DFT results

hexagonal ZnTe (space group P6_3mc), (10-10) face, 7.5-Å-thick slab by PW91 (remark: doubtful: it includes the strain energy of another functional's geometry) → surface formation energy 0.2 J/m2 [expt.: ZnTe (F-43m): surface energy = 0.56 J/m² ((110) face, fracture energy, fracture experiments)]
Y2ScInN4 (space group Cm), (010) surface, 6.8 Å film by PBE → surface formation energy 1.8 J/m2